First-principles data

| Compound | Symmetry | Method | Result |
|---|---|---|---|
| Zr5NbFe4 | P4/mmm | DFT-r2SCAN | nearest-neighbour bond length d(Zr–Fe) 2.75 Å; nearest-neighbour bond length d(Zr–Nb) 3.02 Å |
| TbCu4Al8 | I4/mmm | DFT-r2SCAN | nearest-neighbour bond length d(Cu–Al) 2.54 Å; distance between nearest aluminum atoms 2.65 Å; nearest-neighbour bond length d(Tb–Al) 3.04 Å |
| Pt5Ge2 | C2/c | DFT-r2SCAN | nearest-neighbour bond length d(Pt–Ge) 2.46 Å |
| C20H18O2 | P-1 | r2SCAN+rVV10 | nearest-neighbour bond length d(H–O) 0.97 Å; nearest-neighbour bond length d(C–H) 1.08 Å; nearest-neighbour bond length d(C–O) 1.22 Å; distance between nearest carbon atoms 1.33 Å |
| Y2ZnSi2 | P4/mbm | DFT-r2SCAN | distance between nearest silicon atoms 2.36 Å; nearest-neighbour bond length d(Zn–Si) 2.74 Å; nearest-neighbour bond length d(Y–Si) 2.90 Å |
| Ca3Cu3Al8 | C2/m | DFT-r2SCAN | nearest-neighbour bond length d(Cu–Al) 2.50 Å; nearest-neighbour bond length d(Ca–Al) 2.99 Å |
| RbKGa3 | I4/mmm | DFT-r2SCAN | distance between nearest gallium atoms 2.53 Å; distance between nearest rubidium atoms 3.39 Å; nearest-neighbour bond length d(K–Ga) 3.53 Å |
| USeS | Pnma | DFT-r2SCAN | nearest-neighbour bond length d(U–S) 2.75 Å; nearest-neighbour bond length d(U–Se) 3.06 Å |
| K3Cu2PdF9 | P4/mmm | DFT-r2SCAN | nearest-neighbour bond length d(Cu–F) 1.88 Å; nearest-neighbour bond length d(Pd–F) 2.09 Å; nearest-neighbour bond length d(K–F) 2.81 Å |
| VSe4I | C2/c | r2SCAN+rVV10 | distance between nearest selenium atoms 2.32 Å; nearest-neighbour bond length d(V–Se) 2.54 Å; distance between nearest iodine atoms 3.18 Å |
| MgZrPd2 | Fm-3m | DFT-r2SCAN | nearest-neighbour bond length d(Mg–Pd) 2.82 Å; nearest-neighbour bond length d(Zr–Pd) 2.82 Å |
| MgS | Pmmn | DFT-r2SCAN | nearest-neighbour bond length d(Mg–S) 2.44 Å |